Computed values

Calculations on the surface reaction SiH2Cl2(a) → SiH2Cl(a) + Cl(a) on the Si termination of CoSi2(111) in the presence of 16.1 preadsorbed Si atoms per nm² (1.12 nm² of surface per periodic cell) with harmonic transition-state theory on rev-vdW-DF2 (remark: this method missed its lab check on clean surfaces' barriers) yield a log10 of the forward rate constant in s⁻¹ at 200 °C of 5.0, a log10 of the forward rate constant in s⁻¹ at 300 °C of 6.2, a log10 of the forward rate constant in s⁻¹ at 400 °C of 7.1, a log10(k_rev/s⁻¹) at 300 °C, per site at unit coverages of -0.9 and a log10 of the reactive sticking probability at 300 °C of -6.9.